DFT results

When CrVO3 (R-3) is calculated with r2SCAN+U, the volume is 9.9 Å³/atom. When MgBaGeO4 (P63) is calculated with hybrid DFT (HSE06), the calculated band gap is 5.16 eV. When LiFe2F6 (P42nm) is calculated with r2SCAN+U, the calculated band gap is 0.95 eV. We ran DFT (r2SCAN) on AlBa2F7 (P4/nmm) and found that its net magnetic moment is 0.00 μB/atom. We ran DFT (PBE) on MnFe6PtN2 (P4/mmm) and found that its volume is 11.3 Å³/atom. We ran DFT (r2SCAN) on IrMn2Te (P4/nmm) and found that its formation energy is -0.45 eV/atom. We ran DFT (r2SCAN) on Co8LaBr (P-3) and found that its density is 6.99 g/cm³, its energy above competing phases is 135 meV/atom, its cohesive energy is 4.51 eV/atom and its states at Fermi level is 0.59 per eV per atom. When BaMn2O3 (Immm) is calculated with DFT (r2SCAN), the formation energy is -2.24 eV/atom.